Calculated properties

Within r2SCAN+rVV10, La₆P₅Te (C2/m) is found to have a CIELAB lightness L* of 63, a CIELAB a* of 2, a CIELAB b* (+ yellow, − blue) of 1 and a CIELAB chroma of 2. Y₂TeSe₂ (Immm) was studied in r2SCAN+rVV10 shifted to the HSE06 gap, where its refractive index for 589 nm light polarised parallel to the a-axis equals 3.02, its index of refraction along b at a wavelength of 589 nm equals 2.73 and its refractive index at 589 nm for light polarized along c equals 2.91. Within r2SCAN meta-GGA, BiAlTaO₆ (P312) is found to have a ρλ along the worst axis of 28.5 ×10⁻¹⁶ Ω m². Ti₂Co₂Au (P4/mbm) was studied in r2SCAN meta-GGA, where its magnitude of the Co quadrupole coupling constant equals 53.8 MHz and its highest pure quadrupole resonance frequency of cobalt equals 11.5 MHz.